## gas-phase dissociation Hdmae → NMe2 + CH2CH2OH, parent molecule: 2-dimethylaminoethanol
B2GP-PLYP-D3(BJ)//ωB97X-D3(BJ) results
remark: not checked against measurements
BDE(0 K): 3.32 eV

## gas-phase dissociation AlEt2Cl → AlEtCl + C2H5
B2GP-PLYP-D3(BJ)//ωB97X-D3(BJ) results
remark: not checked against measurements
BDE(0 K): 3.19 eV

## unimolecular decomposition of CF3CH=CHF to CF3CHCF + H in the gas phase, parent molecule: (E)-1,3,3,3-tetrafluoropropene
B2GP-PLYP-D3(BJ)//ωB97X-D3(BJ) results
remark: not checked against measurements
BDE(0 K): 4.80 eV

## gas-phase dissociation Ta(NEt)H3 → Ta(NEt)H2 + H
CCSD(T)//ωB97X-D3(BJ) results
remark: not checked against measurements
BDE(0 K): 3.43 eV

## the gas-phase dissociation tfac → CH3C(O)CHCO + CF3, parent molecule: the neutral radical of the trifluoroacetylacetonato ligand
r²SCAN-D4//ωB97X-D3(BJ) results
remark: not checked against measurements
BDE(0 K): 1.09 eV

## gas-phase dissociation EtSH → CH3CHSH + H, parent molecule: ethanethiol
r²SCAN-D4//ωB97X-D3(BJ) results
remark: not checked against measurements
BDE(0 K): 3.71 eV

## the gas-phase dissociation SiH2(NHtBu) → SiH2 + NHtBu
ωB97M-V//ωB97X-D3(BJ) results
remark: not checked against measurements
BDE(0 K): 3.12 eV

## the gas-phase dissociation TaCl4(OPh) → TaCl4 + OPh
ωB97M-V//ωB97X-D3(BJ) results
remark: not checked against measurements
BDE(0 K): 3.16 eV

## PCl2(NCO)(g) dissociating to PCl2(g) and NCO(g)
ωB97M-V//ωB97X-D3(BJ) results
remark: not checked against measurements
BDE(0 K): 3.59 eV

## the gas-phase dissociation GaEt2 → GaEt + C2H5
r²SCAN-D4//ωB97X-D3(BJ) results
remark: not checked against measurements
BDE(0 K): 1.25 eV

## unimolecular decomposition of SnF2(OH)(g) to SnF(OH)(g) and F(g)
B2GP-PLYP-D3(BJ)//ωB97X-D3(BJ) results
remark: not checked against measurements
BDE(0 K): 2.59 eV

## gas-phase dissociation InMe2(dmae) → InMe2 + dmae, dmae: 2-dimethylaminoethoxo
ωB97M-V//ωB97X-D3(BJ) results
remark: not checked against measurements
BDE(0 K): 4.08 eV

## Cr(PF3)3(g) dissociating to Cr(PF3)2(g) and PF3(g)
r²SCAN-D4//ωB97X-D3(BJ) results
remark: not checked against measurements; a ground state's spin is unsure
BDE(0 K): 1.32 eV

## the gas-phase dissociation CF3CH=CHCF3 → CF3CHCHCF2 + F, parent molecule: (E)-1,1,1,4,4,4-hexafluoro-2-butene
ωB97M-V//ωB97X-D3(BJ) results
remark: not checked against measurements
BDE(0 K): 4.79 eV

## gas-phase dissociation Me2CO → CH3C(O)CH2 + H, parent molecule: acetone
CCSD(T)//ωB97X-D3(BJ) results
remark: not checked against measurements
BDE(0 K): 4.11 eV

## TiCl3(O2CH)(g) dissociating to TiCl3(g) and O2CH(g)
r²SCAN-D4//ωB97X-D3(BJ) results
remark: not checked against measurements
BDE(0 K): 4.02 eV

## gas-phase dissociation Si(OMe)3(OAc) → Si(OMe)3 + OAc
B2GP-PLYP-D3(BJ)//ωB97X-D3(BJ) results
remark: not checked against measurements
BDE(0 K): 5.38 eV

## unimolecular decomposition of InHBr(g) to InH(g) and Br(g)
PBE0-D3(BJ)//ωB97X-D3(BJ) results
remark: not checked against measurements
BDE(0 K): 2.31 eV

## unimolecular decomposition of SF5Cl(g) to SF5(g) and Cl(g)
r²SCAN-D4//ωB97X-D3(BJ) results
remark: not checked against measurements
BDE(0 K): 2.33 eV

## unimolecular decomposition of MoClBr2(g) to MoClBr(g) and Br(g)
r²SCAN-D4//ωB97X-D3(BJ) results
remark: not checked against measurements
BDE(0 K): 3.44 eV

## the gas-phase dissociation Cu(thd) → Cu + thd, thd: 2,2,6,6-tetramethyl-3,5-heptanedionato
PBE0-D3(BJ)//ωB97X-D3(BJ) results
remark: not checked against measurements
BDE(0 K): 3.28 eV

## W(CO)5(NH3)(g) dissociating to W(CO)4(NH3)(g) and CO(g)
ωB97M-V//ωB97X-D3(BJ) results
remark: not checked against measurements
BDE(0 K): 1.70 eV

## gas-phase dissociation Zn(NMe2)2 → Zn(NMe2) + NMe2
B2GP-PLYP-D3(BJ)//ωB97X-D3(BJ) results
remark: not checked against measurements
BDE(0 K): 2.98 eV

## unimolecular decomposition of RuCl2(CO)4(g) to RuCl(CO)4(g) and Cl(g)
r²SCAN-D4//ωB97X-D3(BJ) results
remark: not checked against measurements
BDE(0 K): 3.06 eV